{"compound": "rutile TiO2", "space_group": "P42/mnm", "system": "Os on Ti's site, charge +2, spin 1, about C2h symmetry, nucleus: Ti with 6 O at 1.84 to 2.09 Å, 3.05 Å from the atom with the most spin, mean of 2 alike", "method": "PBEsol on HSE06 geometries", "remark": "not checked against measurements", "nuclear quadrupole coupling constant CQ of ⁴⁷Ti [MHz]": -12.3}
{"compound": "tetragonal STO", "system": "point defect Os_Ti, charge +2, spin 1, about C1 symmetry, nucleus: Ti with 6 O at 1.88 to 2.01 Å, 3.94 Å from the atom with the most spin", "method": "HSE06", "remark": "not checked against measurements; some of the distortion may be the host's own", "nuclear quadrupole coupling constant CQ of ⁴⁷Ti [MHz]": 9.70, "electric field gradient asymmetry parameter": 0.87}